{"compound": "hydroxylated (-111) face of monoclinic-phase HfO2 with singly coordinated OH at 2.3 nm⁻² and bridging OH at 2.3 nm⁻²", "system": "band of the bend of OH bonded to Hf (one mode per cell) at the reacting site before the step O-H* + WF6 → O-WF5* + HF, 1.3 nm² cell", "method": "r²SCAN+rVV10", "remark": "such values missed their lab check in r2SCAN+rVV10", "wave number (harmonic) [cm^-1]": 693}
{"compound": "the gas-phase dissociative ionization e⁻ + MoCl(CO)5 → MoCl(CO)4 + CO⁺ + 2 e⁻", "method": "B2GP-PLYP-D3(BJ)//ωB97X-D3(BJ)", "remark": "not checked against measurements", "0 K thermochemical limit for the reaction [eV]": 15.20}
{"compound": "Al(dmap)(CH3)2 adsorbed on Al/Ni-terminated NiAl(110)", "system": "dmap: 1-dimethylamino-2-propoxide", "method": "rev-vdW-DF2", "remark": "this method missed its lab check on binding energies", "adsorption free energy in the harmonic approximation at 200 °C and 10 Pa [eV]": 0.00, "adsorption free energy in the harmonic approximation at 300 °C and 10 Pa [eV]": 0.29, "adsorption free energy in the harmonic approximation at 400 °C and 10 Pa [eV]": 0.58}
{"compound": "a-InGaZnO4 (cooling rate 270 K/ps)", "system": "24 Ga atoms, defect-free, quenched sample 7", "method": "r2SCAN", "remark": "such values missed their lab check; a learned potential made the glass", "mean absolute C_Q(⁷¹Ga) (all sites) [MHz]": 17.2, "average absolute ⁷¹Ga NQCC (C_Q) across the 18 sites bonded to 4 O atoms [MHz]": 18.1, "average absolute ⁷¹Ga NQCC (C_Q) across the 6 sites bonded to 5 O atoms [MHz]": 14.3}
{"compound": "amorphous InZnO_x (In/Zn = 2/1)", "system": "O atom (bonded to 4 In; 3.49 Å from the defect) at interstitial H (charge -1; as H on metal; nearest metals Zn at 1.6 Å, In at 2.1 Å, In at 3.1 Å, In at 3.6 Å and Zn at 3.6 Å)", "method": "r2SCAN", "remark": "such values missed their lab check; a learned potential made the glass; usually not the lowest form at this charge; the sign means little, as η is near 1", "nuclear quadrupole coupling constant C_Q of ¹⁷O [MHz]": 2.11, "asymmetry η_Q of the quadrupole coupling tensor": 0.97}
{"compound": "Ta", "space_group": "Im-3m", "system": "step along [1-11] on the (110) surface, unreconstructed, one layer high, from the vicinal (3 2 -1) surface with terraces 6.7 Å wide", "method": "r²SCAN+rVV10 on rescaled PBEsol geometries", "remark": "run without spin, though a magnetic state lies lower; such dipoles came out smaller than the few measured ones", "step-induced dipole moment μ per edge repeat (μ > 0 lowers the work function) [D]": 0.385}
{"compound": "clean (111) surface of iridium", "system": "C atom (in C2H6B; bonded to 3 H and B) of reacted BMe3 (split into C2H6B (on Ir) and CH3 (on Ir)), coverage 0.98 per nm²", "method": "r²SCAN on r²SCAN+rVV10 geometries", "remark": "other products may be lower", "Bader atomic charge q(C) in the electronic ground state [e]": -0.60, "final-state Bader charge of C, including the core-hole charge [e]": -1.33, "change in adsorbate Bader electron population from the ground state to the core-hole state (overestimates electron transfer)": 0.57}
{"compound": "2H-MoS2", "system": "Mo-site Zr (ZrMo)", "method": "DD-RSH-CAM", "ZPL energy for hole capture by the -2 charge state [eV]": 0.74, "reorganization energy for hole capture by the q = -2 defect [eV]": 0.02, "photoluminescence peak energy for radiative recombination of a valence-band hole with the defect in charge state -2 [eV]": 0.72, "luminescence band width at room temperature for capture of a hole by the defect with charge -2 [eV]": 0.07}